First-principles data

CrMnSb2O8 in Cmmm, (010) surface, 9.9 Å film | HSE12s (remark: not the ground state; doubtful: it includes the strain energy of another functional's geometry) | surface energy: 0.6 J/m²
tetragonal MgHf2Ga9 in P4/mmm, #123, Ti_Hf, substitution level 1/8 | GGA-PBEsol | substitution energy: 0.2 eV
trigonal ordered Cd0.5Hg0.5Se0.5Te0.5 in P3m1, #156, neutral Cd_Hg (next to 4 Te), vs. pure elements, 48 atoms/cell | r²SCAN | formation energy: -0.7 eV
trigonal ordered Hf0.6Zr0.4S1.2Se0.8 in P3m1, #156, La_Zr (next to 6 S), substitution level 1/6 | MACE-MPA-0+D3(BJ) (machine-learned potential) | substitution energy: 0.4 eV
rhombohedral MnIn2HfO6 in R3, #146 | r²SCAN | lattice constant a: 5.448 Å | lattice constant c: 14.54 Å
Ra2AuO3, (001) film, about 13 Å thick (on the ordered crystal's own axes), with Ca for the outermost Ra | HSE | theoretical band gap: 0.0 eV
tetragonal Y2BiO2 in I4/mmm, #139, N_O, substitution level 1/10 | DFT-LDA (remark: doubtful: it includes the strain energy of another functional's geometry) | substitution energy: 4.1 eV
LuPb2 in I4/mmm, (100) surface, 5.8 Å film | HISS | theoretical band gap: 0.0 eV
rhombohedral PtPd2Ge4 in R-3m, #166, (10-11) surface, d_slab = 13.5 Å | GAM (remark: doubtful: it includes the strain energy of another functional's geometry) | surface energy: 0.4 J/m²
RbHg2InTe4 in I222, (010) surface, 13.2 Å film | DFT-LDA | electron affinity: 4.1 eV
FeAl in Pm-3m, Ta substituting for Fe, 1 in 16 | optB86b-vdW (remark: doubtful: it includes the strain energy of another functional's geometry) | substitution energy: 1.2 eV
monoclinic Ta2CrS6 in C2/m, #12, 2D slab, 1-layer | HSE06+D3(BJ) | theoretical band gap: 0.0 eV